Calculated properties

| compound | space group | case | method | relative energy of the chalcopyrite form [meV per atom] |
|---|---|---|---|---|
| Be2NH | R-3m | type: chalcopyrite | SCAN | 131 |